{"formula": "AlN(10-10) with one F on each top Al and one H on each top N", "case": "recoil ejection of H from the surface, kick along the outward normal to the H atom, which has 1 H-N bond to the surface and lies 0.64 Å below the highest atom, 0.93 nm² cell at 0 K, one trajectory after a recoil of 5.507 eV", "xc": "r2SCAN molecular dynamics", "mag. moment on the H (atomic spheres, 1.79 fs) [Bohr magnetons]": 0.00, "mag. moment on the H (atomic spheres, 4.32 fs) [Bohr magnetons]": 0.23, "mag. moment on the H (atomic spheres, 8.34 fs) [Bohr magnetons]": 0.32, "mag. moment on the H (atomic spheres, 14.13 fs) [Bohr magnetons]": 0.36, "mag. moment on the H (atomic spheres, 21.44 fs) [Bohr magnetons]": 0.37}
{"formula": "ZrO2", "sg": "Pca21", "case": "interstitial Cl, with the pure elements as reservoirs", "xc": "HSE06", "remark": "a lower state may be missing; not checked against measurements", "defect formation energy at the valence band maximum (q = -3) [eV]": 16.73, "defect formation energy at the valence band maximum (q = -4) [eV]": 22.07}
{"formula": "reaction Co(EtCp)2* → Co(EtCp)* + (EtCp)* on Si-terminated CoSi2(111) precovered with 8.1 H per nm²", "case": "1.49 nm² cell", "xc": "harmonic transition-state theory on r2SCAN+rVV10//rev-vdW-DF2", "remark": "the same calculation in rev-vdW-DF2 missed its lab check on clean surfaces' barriers; the layer has a lower arrangement that the search missed; the saddle is mainly another motion than the bond's breaking; may be too fast, as any rise to the separated fragments isn't counted", "base-10 logarithm of the forward reaction rate constant in s⁻¹ at 200 °C": 1.0, "base-10 logarithm of the forward reaction rate constant in s⁻¹ at 300 °C": 3.3, "base-10 logarithm of the forward reaction rate constant in s⁻¹ at 400 °C": 4.9}
{"formula": "thermal ALD of Rh on Rh(100) from Rh(MeCp)(chd), then HCOOH", "case": "doses: 10 Pa for 2 s then 100 Pa for 10 s, with 5 s purges, chd: 1,3-cyclohexadiene", "xc": "a mean-field microkinetic model on rev-vdW-DF2 (worse than guessing on published processes)", "remark": "this model missed its lab check; the model has no sink for the precursor's carbon, so any that stays limits growth; rests on which adsorbates are assumed to crowd each other; the precursor may go on decomposing, so the real window may end far lower; the film may be impure", "ALD window lower temperature limit, 50–400 °C scan [°C]": 400}